Calculated properties

According to DFT-LDA, In2SeS (P-6m2) (+1% biaxial strain in the (0001) plane) (remark: doubtful: the gap is so narrow that the bands may be inverted) has a hole eff. mass (directional harmonic avg.) of 0.096 mₑ.
According to r2SCAN+rVV10, Pt4P2O9 (Pnma) has a hole eff. mass (directional harmonic avg.) of 1.614 mₑ.
According to r2SCAN+rVV10, PbSi4O9 (C2) (remark: doubtful) has a hole eff. mass (directional harmonic avg.) of 2.528 mₑ.
According to GGA-PBEsol, RbCaSbCl6 (P312) has a hole eff. mass (directional harmonic avg.) of 3.617 mₑ.
At the DFT-LDA level, C2H10N2O5 (P21212) (at 2 GPa) (remark: doubtful) shows a hole eff. mass (directional harmonic avg.) of 4.045 mₑ.
According to r2SCAN meta-GGA, yttrium orthoniobate (YNbO4) (P-4m2) has a hole eff. mass (directional harmonic avg.) of 1.407 mₑ.
At the r2SCAN meta-GGA level, Ga4Al3P6As (R3m) (+1% (10-10) biaxial strain) shows a hole eff. mass (directional harmonic avg.) of 0.341 mₑ, an energy relative to the unstrained structure of 2.244 meV/atom and an avg. in-plane stress (+ = tension) of 1.788 GPa.
According to DFT-LDA, C2H6Zn (P2_1/c) (remark: doubtful) has a hole eff. mass (directional harmonic avg.) of 2.518 mₑ.
According to MS1, Cs2AgBr7 (I4/mmm) (on the lattice of Rb2AgBr7) (remark: doubtful) has a hole eff. mass (directional harmonic avg.) of 0.661 mₑ.
According to r2SCAN meta-GGA, RbTlCu2H4 (F-43m) has a hole eff. mass (directional harmonic avg.) of 0.439 mₑ.
According to GGA-PBEsol, BaSr2GaO4F (I4/mcm) (remark: doubtful) has a hole eff. mass (directional harmonic avg.) of 2.219 mₑ.
According to HSE06 hybrid DFT, Cs2H2Te (C2/c) ((010)-plane biaxial strain: +2%, cell clamped out of plane) (remark: doubtful) has a hole eff. mass (directional harmonic avg.) of 2.459 mₑ.
According to GGA-PBEsol, potassium magnesium cadmium phosphide (KMg3CdP3) (Pmm2) (remark: doubtful) has a hole eff. mass (directional harmonic avg.) of 0.578 mₑ.
According to GGA-PBEsol, cesium gallium telluride (CsGaTe2) (Ama2) (applied [100]–[001] shear of +2.25%) has a hole eff. mass (directional harmonic avg.) of 0.574 mₑ, an energy relative to the unstrained structure of -0.023 meV/atom and a stress in shear of -0.005 GPa.
At the MS2 level, diantimony trioxide (Sb2O3) (P-42_1c) shows a hole eff. mass (directional harmonic avg.) of 2.264 mₑ.
According to r2SCAN meta-GGA, SrCaSnGeSe4 (P1) (remark: doubtful) has a hole eff. mass (directional harmonic avg.) of 0.549 mₑ.